DFT results

With RPBE-D3//r2SCAN+rVV10, we obtain for N atom adsorbed on bare InP(110) (θ = 0.68 nm⁻²) (remark: the same calculation in r2SCAN+rVV10 missed its lab check; a bond of the surface opens) an adsorption energy, defined as E(adsorbate/surface) − E(surface) − E(free adsorbate) of -3.31 eV and an E$_{ads}$ (vs. ½ N$_{2}$) of 1.75 eV.
Calculations on TiI4 adsorbed on a free monolayer of MoS2 (coverage 0.72 per nm², intact) with RPBE-D3//r2SCAN+rVV10 (remark: not checked against measurements) yield an adsorption energy, defined as E(adsorbate/surface) − E(surface) − E(free adsorbate) of -0.69 eV.
With ωB97M-V//r2SCAN+rVV10, we obtain for PhSH adsorbed on diamond(100)-(2×1), with one H on each dimer atom (molecular adsorbate, areal density 0.99 nm⁻²) (remark: not checked against measurements) an adsorption energy, defined as E(adsorbate/surface) − E(surface) − E(free adsorbate) of -0.63 eV.
With rev-vdW-DF2//r2SCAN+rVV10, we obtain for H$_{2}$S on the hydroxylated (001) facet of anatase-phase TiO$_{2}$ carrying 4.7 terminal OH groups per nm² (molecular adsorbate, areal density 0.78 nm⁻²) (remark: not checked against measurements; the real surface's reconstruction is left out) an adsorption energy, defined as E(adsorbate/surface) − E(surface) − E(free adsorbate) of -0.43 eV.